First-principles data

When ordered Cd0.25Zn0.75Se0.125S0.125Te0.75 (Cm, no. 8) is calculated with DFT (r2SCAN), the CBM effective mass is 0.13 m_0.
When a neutral vacant indium site (site 1 of 2) in MgIn2HfO6 (R3, no. 146) (40-atom host supercell, chemical potentials taken from the elemental phases) is calculated with optB86b-vdW (remark: doubtful: it includes the strain energy of another functional's geometry), the formation energy E_f is 8.10 eV.